- AcN (P63mc), +0.75% biaxial strain in the (0001) plane: PET-OMat-S (machine-learned potential) average volume per atom 25.2 Å3/atom
- ordered Hg$_{0.25}$Zn$_{0.75}$S$_{0.5}$Se$_{0.5}$ (No. 38): WC average volume per atom 22.9 Å3/atom
- sodium metaniobate (No. 160), -0.75% (0001) biaxial strain: r²SCAN energy difference ΔE with respect to the unstrained lattice 1.238 meV/atom, direction-averaged in-plane stress σ$_{ip}$ (positive for tension) -2.143 GPa
- tetragonal potassium metaniobate: GGA-PBEsol energy relative to the Amm2 phase 1.15 meV/atom
- Ca$_{2}$AlTaO$_{6}$ (No. 87), under uniaxial strain of -3% in the [100] direction, other dimensions fixed: HSE06@PBE theoretical electronic band gap 5.98 eV
- H2CdGeO4 (Pm), -3% biaxial strain in the (001) plane, other dimensions held: r²SCAN hole effective mass m$_{h}$* harmonically averaged over directions 1.496 m₀
- HgGaSe2Br (P2/m), on the lattice of CdGaSe2Br: LDA (remark: doubtful) D(E) averaged from about 0.2 eV below to about 0.2 eV above E$_{F}$ 0.044 states/eV per atom
- Zr$_{3}$N (No. 167), -2.25% (0001) biaxial strain: GGA-PBEsol strain along the (0001) plane normal 1.963 %
- TaMoS$_{4}$ (No. 187), under 0.5 GPa pressure: PBE+D3(BJ) average volume per atom 17.9 Å3/atom
- Zr$_{2}$Te$_{3}$ (No. 148): GGA-PBEsol average volume per atom 27.1 Å3/atom
- ZrWS$_{4}$ (No. 187), -2% (0001) biaxial strain: PBE+D3(BJ) energy difference ΔE with respect to the unstrained lattice 12.80 meV/atom, direction-averaged in-plane stress σ$_{ip}$ (positive for tension) -5.183 GPa
- ordered CoGe$_{0.5}$Si$_{0.5}$ (No. 4), strained +0.75% in shear between [010] and [001]: GGA-PBEsol energy difference ΔE with respect to the unstrained lattice 0.218 meV/atom, shearing stress 0.831 GPa
- ordered Sn$_{0.25}$Ge$_{0.75}$Se (No. 6), strained +3.38% in shear between [010] and [001]: rev-vdW-DF2 mean NN distance 2.613 Å, d$_{min}$(Se–first shell) 2.561 Å, maximum distance from Se to its first-shell neighbors 2.800 Å
- ordered GeTe$_{0.5}$Se$_{0.5}$ (No. 26), under uniaxial strain of -3.6% in the [100] direction, other dimensions fixed: vdW-DF-C09 (remark: doubtful: so small a gap may close between the k-points) theoretical electronic band gap 0.02 eV
- HgZn$_{2}$SeTe$_{2}$ (No. 44): GGA-PBEsol average volume per atom 28.2 Å3/atom
- ZB gallium monoarsenide, -0.8% strain applied along the [110] axis: r²SCAN0 theoretical smallest valence-to-conduction band gap at the same k-point 1.897 eV; vs experiment: unstrained GaAs (F-43m): band gap = 1.4 eV (300 K)
- ordered Hf$_{0.5}$Zr$_{0.5}$AsP (No. 6), under uniaxial strain of +2.4% in the [100] direction, other dimensions fixed: GGA-PBE mean NN distance 2.666 Å, d$_{min}$(As–first shell) 2.573 Å, maximum distance from As to its first-shell neighbors 2.993 Å
- B1 carborundum: GFN1-xTB (tight binding) energy relative to the R3m phase 831.5 meV/atom
- Ge$_{7}$SeTe$_{6}$ (No. 146): r²SCAN average volume per atom 27.4 Å3/atom
- BiOF (R-3m), -3.6% biaxial strain in the (0001) plane, other dimensions held: GW (G0W0 from PBE) theoretical electronic band gap 3.79 eV; vs experiment: unstrained BiOF (P4/nmm): band gap = 3.6 eV (approximate value)
- MnFeNi$_{6}$ (No. 123), +1.6% (001) biaxial strain: GGA-PBEsol D(E) averaged from about 0.2 eV below to about 0.2 eV above E$_{F}$ 0.744 states/eV per atom, spin polarization near the Fermi level -39.80 %, max. atomic spin moment m$_{s}$ 3.230 μ_B
- ScB$_{2}$N$_{3}$ (No. 156): PET-OMat-S (machine-learned potential) average volume per atom 8.5 Å3/atom
- lithium chromite (No. 12): HSE theoretical electronic band gap 4.68 eV
- ordered In$_{0.5}$Ga$_{0.5}$P$_{0.5}$Sb$_{0.5}$ (No. 156): GGA-PBEsol unit-cell parameter a 4.221 Å, c 6.953 Å, volumetric mass density 5.220 g/cm^3, mean NN distance 2.480 Å, d$_{min}$(In–first shell) 2.571 Å, maximum distance from In to its first-shell neighbors 2.818 Å